First-principles data

formula, symmetry, functional, shear modulus [GPa], Young's modulus [GPa]
Nb4O5, P42/nmc, DFT (PBEsol), 119, 308
GaCoZr, P-62m, r2SCAN meta-GGA, 73, 187